Calculated properties

yttrium silver oxide Y2AgO2 [I4/mmm] / HSE / formation energy -2.57 eV per atom
SrCdCu4O6 [Pmm2] / v2-sregTM / density of states within about 0.4 eV of the Fermi level 0.295 states/eV per atom